First-principles data

Q: What does r²SCAN give for Ga diffusion along the Rh(111)/Ti-terminated TiN(111) coincidence interface (16:13 heterointerface supercell, azimuthal angle 13.9°, misfit strain of -0.4% and -0.4% accommodated in TiN) (remark: this method missed its lab check; an idealized interface; metastable, as the host can rebuild around the defect)?
A: The Ga_Rh–V_Rh pair migration barrier along [-101] is 1.71 eV and the Ga_Rh–V_Rh pair migration barrier along [1-21] is 1.71 eV.